Computed values

| crystal | symmetry | case | theory | result |
|---|---|---|---|---|
| SmNi4Sn | Cmmm | (010) slab | RPBE | dissociative adsorption barrier of gas-phase CO (RPBE) 0.81 eV; dissociation barrier of adsorbed CO (RPBE) 2.46 eV; ETS for CO dissociation in RPBE 0.81 eV; non-dissociative CO adsorption energy with the RPBE functional -1.65 eV; final-state energy EFS for CO dissociation (adjacent fragments, RPBE) -1.12 eV |
| boron-doped silicon grown at 700 °C with a dopant concentration of 10^20.25 cm⁻³ | - | - | HSE (25% exact exchange in Si, 33% in Ge) | EA − EV 0.0283 eV |
| HfOs | Pm-3m | (100) slab | PBE | E_surf 2.74 J m⁻² |
| B1 CaPo | - | - | r2SCAN+rVV10 | volume per atom 34.4 Å³/atom |
| Y2Hf4Mo9Re3 | P-3m1 | (0001) slab | PBE | E_surf 2.05 J m⁻² |
| NaSi2H | P3m1 | - | HSE06 | theoretical electronic band gap 2.04 eV |
| La2CeO4S | R-3m | - | r2SCAN+U | enthalpy of formation -3.59 eV atom⁻¹ |
| GaN:Mg (N_Mg = 10^15 cm⁻³, T_growth = 1100 °C, anion share = 1) | - | - | VASP (PBEsol) | EA − EV 0.218 eV |